Simulation summary

An O atom (bonded to 1 Ga and 2 Zn; 2.49 Å from the defect) at an O vacancy holding two H (charge +2; as one H on metal and a hydroxyl; the missing O was bonded to 2 In, 1 Ga and 1 Zn; nearest metals In at 2.0 Å, Zn at 2.1 Å, Ga at 2.3 Å, In at 2.8 Å and Zn at 3.2 Å) in InGaZnO4 in the amorphous state was studied in HSE06 on r²SCAN geometries (remark: such values missed their lab check; a learned potential made the glass), where its ¹⁷O quadrupolar coupling constant C_Q equals 5.85 MHz.